{"formula": "barium hypomanganate", "sg": "R-3m", "xc": "the learned potential PET-OMATPES (at r²SCAN+U's structures)", "MLIP energy relative to the mixture of competing phases of other compositions [meV/atom]": -58, "ML-potential pressure P at the DFT lattice parameters [GPa]": 0.3}